Crystal	Space group	Case	Functional	Remark	Result	observed
PtNiSi2	P2_1, no. 4	(001) plane strained biaxially by +3%, remaining dimensions unchanged	DFT (PBEsol)	-	density of electronic states g(E) within roughly 0.4 eV on either side of the Fermi level 0.305 states/eV per atom; half-trace of the in-plane stress tensor (compression negative) 10.84 GPa	-
HfNbN2	P-6m2, no. 187	-	SevenNet-0 (machine-learned potential)	without LO-TO splitting	top zone-centre optical mode 604 cm^-1	-
AgBiCl4	-	free-standing 2D crystal	DFT (PBEsol)	-	ionisation energy 6.2 eV	-
NaNCO	R3m	-	DFT-LDA	-	mh* (harmonic average over directions) 2.385 m_0	-
HfGeTi2O8	P2, no. 3	(001) in-plane biaxial strain of +2.4%	r2SCAN meta-GGA	-	a 5.498 Å; unit-cell edge length b 5.503 Å; lattice parameter c 5.506 Å; ρ_calc 5.453 g/cm^3; mean nearest-neighbour (NN) spacing 1.938 Å; shortest Ge–X distance (X in the first shell) 1.879 Å	-
NiPt3Si4	I4mm, no. 107	-	DFT (PBE)	-	formation enthalpy -0.5 eV per atom	-
ordered Sn0.5Ge1.5SiN4	Pm, no. 6	+1.5% uniaxial deformation along [100]	DFT (PBE)	-	cell volume per atom 13 Å³ per atom	-
rock-salt GaP	Fm-3m	-	MACE-MPA-0 (machine-learned potential)	-	θD from elastic constants 430.8 K	GaP (F-43m): Debye temperature = 446 K (300 K)